## an O vacancy with added F near the interface of amorphous Al2O3 on amorphous SiO2, 1.7 Å into the amorphous SiO2 from interface 1
DFT-HSE06 results
remark: one site in one model; shallow levels aren't counted; includes a wider rearrangement of the stack
stable charge state q at EF = EV (amorphous Al2O3): 1 e
q(EF = E_CBM), a-Al2O3: -1 e